| Compound | Space group | Theory | Lattice constant a [angstrom] | c lattice constant [angstrom] |
|---|---|---|---|---|
| ordered Ba0.75Ca0.25 | P4/mmm | DFT (r2SCAN) | 5.020 | 9.462 |